a regular Si-Si bond near the interface of SiO2 on Si(001) (model 2), 1.9 Å into the Si from interface 1, total charge 0, reaction: Si-Si + HF → Si-F + H-Si
functional: r²SCAN
remark: one path at one site in one model; an end point may not be fully relaxed; the reactants have a lower arrangement; not checked against measurements
E_a (forward): 1.50 eV
energy change of the reaction (products minus reactants): -0.87 eV

a C dangling bond (backed by three Si, a C adatom over a second-layer C) near the interface of SiO2 on the polar faces of 4H-SiC, 0.5 Å into the amorphous SiO2 from interface 1, the Si face, (0001), of 4H-SiC against SiO2, total charge 0, reaction: C• + HF → C-F + H
functional: HISS
remark: one path at one site in one model; a route with other bond changes is lower; the released atom ends up bonded, not free; an end point may not be fully relaxed; more than one step, with one saddle converged; the path dips below its start; not checked against measurements
E_a (forward): 1.74 eV